Calculated properties

Within r2SCAN+rVV10, C16H20Cl2FeMnN6O2 (space group P-1) is found to have a 2p-projected electron count per O site in the occupied bands of 5.0, a DOS-weighted average of E − E_VBM over occupied O 2p states of -5.88 eV, a 2p-projected electron count per N site in the occupied bands of 3.0, a DOS-weighted average of E − E_VBM over occupied N 2p states of -5.46 eV, a 1s-projected electron count per H site in the occupied bands of 0.6 and a DOS-weighted average of E − E_VBM over occupied H 1s states of -7.47 eV.

GaPt7Ca2P3 (space group I-4m2) was studied in r²SCAN, where its 3p-projected electron count per P site in the occupied bands equals 3.9 and its occupied P 3p band center relative to the Fermi level equals -5.02 eV.

AuLa7Br12 (space group P-1) was studied in r2SCAN+rVV10, where its 4p-projected electron count per Br site in the occupied bands equals 5.3 and its DOS-weighted average of E − E_VBM over occupied Br 4p states equals -4.91 eV.

Within r2SCAN+rVV10, Y2AsTe (space group P63/mmc) is found to have a 4d-projected electron count per Y site in the occupied bands of 2.1, a 4s-projected electron count per As site in the occupied bands of 1.5, an occupied As 4s band center relative to the Fermi level of -11.35 eV, a 4p-projected electron count per As site in the occupied bands of 3.9, an occupied As 4p band center relative to the Fermi level of -3.27 eV and a 5s-projected electron count per Te site in the occupied bands of 1.6.

KNa2P3O6N3H3·2H2O (space group P-1) was studied in r²SCAN, where its 3p-projected electron count per K site in the occupied bands equals 6.0, its DOS-weighted average of E − E_VBM over occupied K 3p states equals -11.49 eV, its 3p-projected electron count per P site in the occupied bands equals 1.3, its DOS-weighted average of E − E_VBM over occupied P 3p states equals -5.39 eV, its 2p-projected electron count per O site in the occupied bands equals 5.1 and its DOS-weighted average of E − E_VBM over occupied O 2p states equals -2.52 eV.

SnAgCs2Cl6 (space group I4/mmm) was studied in r2SCAN+rVV10, where its 5p-projected electron count per Sn site in the occupied bands equals 1.6, its 3p-projected electron count per Cl site in the occupied bands equals 5.6 and its occupied Cl 3p band center relative to the Fermi level equals -3.73 eV.

Within r²SCAN, GaAu2Cu2 (space group Cmc21) is found to have a 3d-projected electron count per Cu site in the occupied bands of 9.8, an occupied Cu 3d band center relative to the Fermi level of -2.88 eV, a 5d-projected electron count per Au site in the occupied bands of 9.7, an occupied Au 5d band center relative to the Fermi level of -5.07 eV, a 4s-projected electron count per Ga site in the occupied bands of 1.4 and an occupied Ga 4s band center relative to the Fermi level of -6.85 eV.

epsilon-Cu3Sb was studied in r²SCAN, where its 3d-projected electron count per Cu site in the occupied bands equals 9.8, its occupied Cu 3d band center relative to the Fermi level equals -3.47 eV, its 5s-projected electron count per Sb site in the occupied bands equals 1.7, its occupied Sb 5s band center relative to the Fermi level equals -10.09 eV, its 5p-projected electron count per Sb site in the occupied bands equals 4.0 and its occupied Sb 5p band center relative to the Fermi level equals -4.42 eV.

Al2PtPd2IrTi2 (space group P-4m2) was studied in r²SCAN, where its 5d-projected electron count per Pt site in the occupied bands equals 9.0, its occupied Pt 5d band center relative to the Fermi level equals -4.35 eV, its 3p-projected electron count per Al site in the occupied bands equals 2.4 and its occupied Al 3p band center relative to the Fermi level equals -4.07 eV.

Within r2SCAN+rVV10, Y4Te3Se2S2 (space group C2/m) is found to have a 4d-projected electron count per Y site in the occupied bands of 1.8, a 5s-projected electron count per Te site in the occupied bands of 1.8, a DOS-weighted average of E − E_VBM over occupied Te 5s states of -10.27 eV, a 5p-projected electron count per Te site in the occupied bands of 4.4, a DOS-weighted average of E − E_VBM over occupied Te 5p states of -1.87 eV and a 4p-projected electron count per Se site in the occupied bands of 4.7.

Within r²SCAN, Rh5MgScP2 (space group P4/mmm) is found to have a 3d-projected electron count per Sc site in the occupied bands of 1.7, an occupied Sc 3d band center relative to the Fermi level of -2.83 eV, a 4d-projected electron count per Rh site in the occupied bands of 8.4, an occupied Rh 4d band center relative to the Fermi level of -2.73 eV, a 3p-projected electron count per P site in the occupied bands of 3.5 and an occupied P 3p band center relative to the Fermi level of -5.47 eV.

Within r²SCAN, CaCu5In (space group R-3m) is found to have a 3d-projected electron count per Cu site in the occupied bands of 9.8, an occupied Cu 3d band center relative to the Fermi level of -3.10 eV, a 5s-projected electron count per In site in the occupied bands of 1.5, an occupied In 5s band center relative to the Fermi level of -5.90 eV, a 5p-projected electron count per In site in the occupied bands of 2.9 and an occupied In 5p band center relative to the Fermi level of -2.88 eV.